Calculations on tetragonal InGaAs2(100) [zincblende (110)] on SiO2(100) (P41212) with r2SCAN+rVV10 with HSE06 band edges yield a valence band offset ΔEv (positive if lower in the substrate) of 3.37 eV and a conduction band offset ΔEc (positive if lower in the substrate) of -3.62 eV. Calculations on monoclinic Al2O3(100) on tetragonal InPS4(100) with r2SCAN+rVV10 with HSE06 band edges yield a valence band offset ΔEv (positive if lower in the substrate) of -0.04 eV and a conduction band offset ΔEc (positive if lower in the substrate) of 3.13 eV. Calculations on orthorhombic Cs2S3(010) on cubic ZnS(110) with r2SCAN+rVV10 with HSE06 band edges yield a valence band offset ΔEv (positive if lower in the substrate) of 2.66 eV and a conduction band offset ΔEc (positive if lower in the substrate) of 1.67 eV. With r2SCAN+rVV10 with HSE06 band edges, we obtain for defect chalcopyrite ZnAl2Te4(100) on tetragonal K2MgH4(001) a valence band offset ΔEv (positive if lower in the substrate) of -1.33 eV and a conduction band offset ΔEc (positive if lower in the substrate) of -3.73 eV. Calculations on F-43m AlAs(110) on P63mc GaN(11-20) with r2SCAN+rVV10 with HSE06 band edges yield a valence band offset ΔEv (positive if lower in the substrate) of 1.11 eV and a conduction band offset ΔEc (positive if lower in the substrate) of -0.11 eV. Calculations on tetragonal MgSiAs2(110) on tetragonal ZnGeAs2(110) with r2SCAN+rVV10 with HSE06 band edges (remark: not checked against measurements) yield a valence band offset ΔEv (positive if lower in the substrate) of -0.62 eV and a conduction band offset ΔEc (positive if lower in the substrate) of 0.11 eV. Calculations on I-42d CdGeAs2(100) on I-42d ZnSnAs2(100), fit 3 with HSE06 (remark: not checked against measurements) yield a valence band offset ΔEv (positive if lower in the substrate) of -0.08 eV and a conduction band offset ΔEc (positive if lower in the substrate) of -0.29 eV. Calculations on tetragonal CdSiAs2(110) on tetragonal ZnSnP2(110) with r2SCAN+rVV10 with HSE06 band edges (remark: not checked against measurements) yield a valence band offset ΔEv (positive if lower in the substrate) of 0.20 eV and a conduction band offset ΔEc (positive if lower in the substrate) of -0.06 eV. Calculations on F-43m CdS(110) on P-3m1 HfSe2(0001) with r2SCAN+rVV10 with HSE06 band edges yield a valence band offset ΔEv (positive if lower in the substrate) of -0.74 eV and a conduction band offset ΔEc (positive if lower in the substrate) of 0.38 eV. Calculations on cubic MgSe(100) on rhombohedral NaRhO2(10-14) with r2SCAN+rVV10 with HSE06 band edges yield a valence band offset ΔEv (positive if lower in the substrate) of -0.10 eV and a conduction band offset ΔEc (positive if lower in the substrate) of -0.81 eV. With r2SCAN+rVV10 with HSE06 band edges, we obtain for tetragonal CdSnP2(110) on tetragonal CuInSe2(110) (remark: not checked against measurements) a valence band offset ΔEv (positive if lower in the substrate) of -0.07 eV and a conduction band offset ΔEc (positive if lower in the substrate) of 0.38 eV. With r2SCAN+rVV10 with HSE06 band edges, we obtain for Cmce Bi2TeO6(010) on Pnma CaMnO3(010) a valence band offset ΔEv (positive if lower in the substrate) of 0.54 eV and a conduction band offset ΔEc (positive if lower in the substrate) of 1.60 eV. With r2SCAN+rVV10 with HSE06 band edges, we obtain for I-42d CuInS2(110) on Pm-3m LaAlO3(110) a valence band offset ΔEv (positive if lower in the substrate) of 2.31 eV and a conduction band offset ΔEc (positive if lower in the substrate) of -1.37 eV. Calculations on kesterite-type Cu2ZnSnS4(100) on triclinic HfZrO4(001) [baddeleyite (001)] with r2SCAN+rVV10 with HSE06 band edges yield a valence band offset ΔEv (positive if lower in the substrate) of 2.19 eV and a conduction band offset ΔEc (positive if lower in the substrate) of -1.85 eV. Calculations on rhombohedral MgAl2Se4(0001) on tetragonal Na2HgO2(001) with r2SCAN+rVV10 with HSE06 band edges yield a valence band offset ΔEv (positive if lower in the substrate) of -0.54 eV and a conduction band offset ΔEc (positive if lower in the substrate) of -1.37 eV. With r2SCAN+rVV10 with HSE06 band edges, we obtain for cubic ZnS(110) on cubic ScAuSn(110) a valence band offset ΔEv (positive if lower in the substrate) of -1.94 eV and a conduction band offset ΔEc (positive if lower in the substrate) of 1.30 eV.